Simulation summary

| formula | symmetry | system | theory | remark | result | measured |
|---|---|---|---|---|---|---|
| BiIn₃S₂Te₄ | R3m | - | LDA | - | near-Fermi-level density of states (DOS, window half-width ≈ 0.2 eV) 0.260 states/eV per atom | - |
| Rh₂CuAl | Fm3̄m | - | r2SCAN+SOC | - | near-Fermi-level density of states (DOS, window half-width ≈ 0.2 eV) 0.895 states/eV per atom | - |
| Ti₂TaW₅ | C2/m | +3% biaxial strain in the (001) plane | AM05 | - | near-Fermi-level density of states (DOS, window half-width ≈ 0.2 eV) 0.857 states/eV per atom | - |
| Ga2Al2N3P | P3m1 | +0.8% biaxial strain in the (0001) plane | vdW-DF2 | - | near-Fermi-level density of states (DOS, window half-width ≈ 0.2 eV) 0.051 states/eV per atom; strain energy 1.454 meV per atom; average in-plane normal stress (+ tensile, − compressive) 2.157 GPa | - |
| NbW₃ | Immm | at 2 GPa | optB86b-vdW | - | near-Fermi-level density of states (DOS, window half-width ≈ 0.2 eV) 0.394 states/eV per atom; mean Fermi speed 7.819 10⁵ m/s | - |
| Sr₃Ga₄ | Immm | - | optB88-vdW | - | near-Fermi-level density of states (DOS, window half-width ≈ 0.2 eV) 0.679 states/eV per atom | - |
| PbGeSi3 | R3m | on the lattice of SnGeSi3 | HSE | - | near-Fermi-level density of states (DOS, window half-width ≈ 0.2 eV) 0.085 states/eV per atom | - |
| W₃Ta₂C₅ | P6̄m2 | on the lattice of W3Mo2C5 | GGA-PBEsol | - | near-Fermi-level density of states (DOS, window half-width ≈ 0.2 eV) 0.392 states/eV per atom | - |
| WPtCu | P4/nmm | - | r²SCAN | - | near-Fermi-level density of states (DOS, window half-width ≈ 0.2 eV) 0.455 states/eV per atom; Drude ħω_p (rms average over x, y and z) 5.186 eV; in-plane Drude plasma frequency 5.807 eV; ħω_p,c 3.640 eV; directionally averaged resistivity–mean free path product 12.21 10⁻¹⁶ Ω m²; ab-plane ρ × λ 9.641 10⁻¹⁶ Ω m² | - |
| ZrTiSe₂Te₂ | P3m1 | - | HSE06+D3(BJ) | - | near-Fermi-level density of states (DOS, window half-width ≈ 0.2 eV) 0.206 states/eV per atom; Voigt–Reuss–Hill shear modulus 28.89 GPa; E_VRH 69.54 GPa; C11 96.76 GPa; C12 18.35 GPa; C13 18.65 GPa | - |
| W₂AlC | P6₃/mmc | - | LDA | - | near-Fermi-level density of states (DOS, window half-width ≈ 0.2 eV) 0.638 states/eV per atom | - |
| Ni₆AlSi | P4/mmm | - | GGA-PBEsol | - | near-Fermi-level density of states (DOS, window half-width ≈ 0.2 eV) 0.943 states/eV per atom; spin polarization near the Fermi level -18.36 %; maximum atom-resolved spin moment 0.113 μB | - |
| NiAl4Ge | P4/mmm | - | LAK | - | near-Fermi-level density of states (DOS, window half-width ≈ 0.2 eV) 0.277 states/eV per atom | - |
| AgAuSn8 | C222 | - | r2SCAN+SOC | - | near-Fermi-level density of states (DOS, window half-width ≈ 0.2 eV) 0.432 states/eV per atom | - |
| TaAu5 | C2/m | at 12 GPa | MS1 | - | near-Fermi-level density of states (DOS, window half-width ≈ 0.2 eV) 0.412 states/eV per atom | - |
| WPtCd | P4/nmm | - | WC | - | near-Fermi-level density of states (DOS, window half-width ≈ 0.2 eV) 0.436 states/eV per atom | - |
| FeCo₂Rh | I4̄m2 | at 4 GPa | WC | - | near-Fermi-level density of states (DOS, window half-width ≈ 0.2 eV) 1.466 states/eV per atom; mean Fermi speed 2.325 10⁵ m/s; spin polarization near the Fermi level -15.77 %; maximum atom-resolved spin moment 2.648 μB | - |
| BaLaHf2O5 | P4/mmm | - | PBEsol+U | - | near-Fermi-level density of states (DOS, window half-width ≈ 0.2 eV) 0.195 states/eV per atom | - |
| LaAgSb | P6̄m2 | - | r²SCAN | - | near-Fermi-level density of states (DOS, window half-width ≈ 0.2 eV) 0.755 states/eV per atom; mean Fermi speed 3.346 10⁵ m/s; Drude ħω_p (rms average over x, y and z) 3.162 eV; in-plane Drude plasma frequency 3.249 eV; ħω_p,c 2.980 eV; directionally averaged resistivity–mean free path product 18.66 10⁻¹⁶ Ω m² | - |
| CuTl3Sb2Te2 | P-4m2 | - | WC | - | near-Fermi-level density of states (DOS, window half-width ≈ 0.2 eV) 0.170 states/eV per atom | - |
| MoP | P-6m2 | - | GGA-PBEsol | - | near-Fermi-level density of states (DOS, window half-width ≈ 0.2 eV) 0.388 states/eV per atom; mean Fermi speed 6.271 10⁵ m/s; Voigt–Reuss–Hill shear modulus 145.6 GPa; E_VRH 362.9 GPa; C11 365.9 GPa; C12 131.2 GPa | - |
| Ir3Si | I4/mcm | - | MS-PBEl | - | near-Fermi-level density of states (DOS, window half-width ≈ 0.2 eV) 0.535 states/eV per atom | - |
| Sc₃Ir₂Cu | Cmmm | - | LDA | - | near-Fermi-level density of states (DOS, window half-width ≈ 0.2 eV) 0.543 states/eV per atom | - |
| Sr₂Ni₃P₄ | P4̄m2 | - | GGA-PBEsol | - | near-Fermi-level density of states (DOS, window half-width ≈ 0.2 eV) 0.491 states/eV per atom; Voigt–Reuss–Hill shear modulus 72.22 GPa; E_VRH 177.5 GPa; C11 204.5 GPa; C12 62.09 GPa; C13 67.10 GPa | - |
| MgLuZn | P-62m | - | LDA | - | near-Fermi-level density of states (DOS, window half-width ≈ 0.2 eV) 0.673 states/eV per atom | - |
| PbSn | R3̄m | -3% uniaxial strain along [1-100], other dimensions held | SOGGA | - | near-Fermi-level density of states (DOS, window half-width ≈ 0.2 eV) 0.182 states/eV per atom | - |
| AuAs | Cmcm | - | r2SCAN+D4 | - | near-Fermi-level density of states (DOS, window half-width ≈ 0.2 eV) 0.335 states/eV per atom; mean Fermi speed 6.821 10⁵ m/s | - |
| B2 MnPd | Pm-3m | +2.4% biaxial strain in the (001) plane | HSE | not the ground state | near-Fermi-level density of states (DOS, window half-width ≈ 0.2 eV) 0.298 states/eV per atom; spin polarization near the Fermi level -21.84 %; maximum atom-resolved spin moment 4.480 μB; average in-plane normal stress (+ tensile, − compressive) 1.200 GPa | unstrained MnPd (CuAuI type, P4/mmm): ordered moment 4.4 μB (for Mn, 298 K, neutron diffraction) |
| NiAlGe | P4/nmm | - | LDA | - | near-Fermi-level density of states (DOS, window half-width ≈ 0.2 eV) 0.348 states/eV per atom | - |
| TaWMoP₃ | Cm | - | r²SCAN | - | near-Fermi-level density of states (DOS, window half-width ≈ 0.2 eV) 0.482 states/eV per atom; Drude ħω_p (rms average over x, y and z) 4.754 eV; directionally averaged resistivity–mean free path product 11.54 10⁻¹⁶ Ω m² | - |
| Ti3In3Al2 | P-62m | - | HSE | - | near-Fermi-level density of states (DOS, window half-width ≈ 0.2 eV) 0.625 states/eV per atom; Voigt–Reuss–Hill shear modulus 67.41 GPa; E_VRH 165.9 GPa; C11 166.5 GPa; C12 59.09 GPa; C13 73.28 GPa | - |
| GaAl3N2As2 | P3m1 | on the lattice of GaAl3N2P2 | r²SCAN | - | near-Fermi-level density of states (DOS, window half-width ≈ 0.2 eV) 0.067 states/eV per atom | - |